Calculations on interstitial O near the interface of amorphous Hf0.5Zr0.5O2 on amorphous SiO2 (5.8 Å into the amorphous Hf0.5Zr0.5O2 from interface 2, bonded to 2 O at charge +2, bonded to 1 Hf + 2 Zr at charge -2) with DFT (r2SCAN) (remark: one site in one model; the defect moves or rebonds away from this site; not converged with the cell's size; its depth differs with its charge; the same calculation in HSE06 missed its lab check) yield a thermodynamic transition level ε(0/-2) relative to the valence band maximum of amorphous Hf0.5Zr0.5O2 of 1.03 eV.